r2SCAN+rVV10 run on OF2 (Pnma) finished: ρ = 2.28 g/cm3, E_compound − E_competing phases = 82 meV per atom, energy of cohesion = 1.57 eV atom⁻¹
r2SCAN meta-GGA run on ZnTi6N4 (R-3m) finished: ρ = 5.37 g/cm3, E_compound − E_competing phases = 33 meV per atom, energy of cohesion = 5.95 eV atom⁻¹, density of states at the Fermi level = 0.52 per eV per atom
r2SCAN meta-GGA run on Sc31InO64 (Cm) finished: ρ = 4.14 g/cm3, E_compound − E_competing phases = 81 meV per atom, energy of cohesion = 6.31 eV atom⁻¹
r2SCAN meta-GGA run on MoY11F36 (P1) finished: ρ = 5.30 g/cm3, E_compound − E_competing phases = 57 meV per atom, energy of cohesion = 5.99 eV atom⁻¹
r2SCAN meta-GGA run on CoLa2 (C2/m) finished: ρ = 6.52 g/cm3, E_compound − E_competing phases = 59 meV per atom, energy of cohesion = 4.20 eV atom⁻¹, density of states at the Fermi level = 0.65 per eV per atom
r2SCAN+rVV10 run on MoTa4S10 (Cmcm) finished: ρ = 6.59 g/cm3, E_compound − E_competing phases = -2 meV per atom, energy of cohesion = 5.84 eV atom⁻¹, density of states at the Fermi level = 0.22 per eV per atom
r2SCAN meta-GGA run on CsCl-type CdTm finished: ρ = 9.47 g/cm3, E_compound − E_competing phases = -68 meV per atom, density of states at the Fermi level = 0.67 per eV per atom
B3LYP run on GaIn8Si7O28 (Cm) finished: ρ = 4.95 g/cm3, E_compound − E_competing phases = 47 meV per atom
r2SCAN+U run on VHfO4 (P2/c) finished: ρ = 7.90 g/cm3, E_compound − E_competing phases = 10 meV per atom
r2SCAN meta-GGA run on GaCo5Mn4 (P4/mmm) finished: ρ = 8.37 g/cm3, E_compound − E_competing phases = 60 meV per atom, energy of cohesion = 4.08 eV atom⁻¹, density of states at the Fermi level = 0.63 per eV per atom
r2SCAN meta-GGA run on Tc2Co3Al (Cmmm) finished: ρ = 8.77 g/cm3, E_compound − E_competing phases = 130 meV per atom, energy of cohesion = 5.13 eV atom⁻¹, density of states at the Fermi level = 0.40 per eV per atom
r2SCAN+rVV10 run on NaErS2 (I41/amd) finished: ρ = 4.96 g/cm3, E_compound − E_competing phases = 36 meV per atom
r2SCAN meta-GGA run on Al2Mg3N4 (C2/c) finished: ρ = 3.13 g/cm3, E_compound − E_competing phases = 97 meV per atom, energy of cohesion = 4.64 eV atom⁻¹ [lab value: Al2Mg3N4 (hexagonal): density = 3.05 g/cm³]
r2SCAN meta-GGA run on ThOTe (P4/nmm) finished: ρ = 8.52 g/cm3, E_compound − E_competing phases = -92 meV per atom, energy of cohesion = 6.58 eV atom⁻¹ [lab value: density = 9.72 g/cm³ (PbFCl type, X-ray density, X-ray diffraction)]
r2SCAN+rVV10 run on Cd4MgTe5 (I-4) finished: ρ = 5.38 g/cm3, E_compound − E_competing phases = 2 meV per atom, energy of cohesion = 2.58 eV atom⁻¹
r2SCAN+rVV10 run on Pd2Ca3 (R-3) finished: ρ = 4.35 g/cm3, E_compound − E_competing phases = -18 meV per atom, energy of cohesion = 3.70 eV atom⁻¹, density of states at the Fermi level = 0.37 per eV per atom